DFT results

r²SCAN ΔSCF run on metal-insulator-metal stack (amorphous HfO2, W(110) electrodes, O excess of 6.2 atoms/nm²), Hf atom (bonded to 6 O at 2.03 to 2.37 Å and 1 H at 2.17 Å; bonded to the added H; 3.0 Å into the amorphous HfO2 from the electrode's outer plane) at H on O's site (1.3 Å outside the electrode's outer plane) in a stack (remark: atoms' shifts narrowly missed their lab check; one small model of the interface; the stack has a lower, rebuilt form; a final state screened by an electron from the metal, up to 1 eV under the poorly screened one; the oxide's binding energies are probably too high) finished: difference of the Hf 4f binding energy from that of gaseous HfF4 (the solid's counted from the Fermi level, and the gas's from the vacuum level) = -8.98 eV
r²SCAN ΔSCF run on monoclinic HfO2(001) film with Ti3AlC(001) top and bottom electrodes, Hf atom (bonded to 5 O at 1.95 to 2.43 Å; 4.1 Å from the defect's centre; 2.7 Å into the monoclinic HfO2(001) from the electrode's outer plane) at a Ti vacancy (in the electrode's outer plane) in a stack (remark: atoms' shifts narrowly missed their lab check; one small model of the interface; atoms move off their sites; the stack's own moments are left out; a final state screened by an electron from the metal, up to 1 eV under the poorly screened one; the oxide's binding energies are probably too high) finished: difference of the Hf 4f binding energy from that of gaseous HfF4 (the solid's counted from the Fermi level, and the gas's from the vacuum level) = -9.14 eV
LAK ΔSCF on r²SCAN geometries run on monoclinic HfO2(001) film with TaN(001) top and bottom electrodes, Hf atom (bonded to 4 O at 1.94 to 2.16 Å and 1 N at 2.02 Å; 2.0 Å from the defect's centre; 2.9 Å into the monoclinic HfO2(001) from the electrode's outer plane) at an O vacancy (2.0 Å into the monoclinic HfO2(001) from the electrode's outer plane) in a stack (remark: atoms' shifts narrowly missed their lab check; one small model of the interface; the stack has a lower, rebuilt form; atoms move off their sites; a final state screened by an electron from the metal, up to 1 eV under the poorly screened one; the oxide's binding energies are probably too high) finished: difference of the Hf 4f binding energy from that of gaseous HfF4 (the solid's counted from the Fermi level, and the gas's from the vacuum level) = -8.77 eV